- (101) ZnF2 surface, top Zn atom (originally bonded to 5 F) carrying 1 CH3 (the surface has 1 F fewer), lateral cell area of 1.32 nm²: r²SCAN+rVV10 q_Bader(Zn) 1.20 e, net Bader charge of all ligands -0.38 e, displacement of the Zn atom away from the surface 0.30 Å, minimum Zn-surface bond length 1.99 Å, remaining back-bond count of the Zn atom to the surface 3